| compound | space group | method | cell volume per atom [Å³ per atom] |
|---|---|---|---|
| Al3ZnTi2 | P63/mmc | r2SCAN+D3(BJ)-ATM+SOC | 15.3 |
| Al3AgNiPt | P4mm | PBEsol | 14.0 |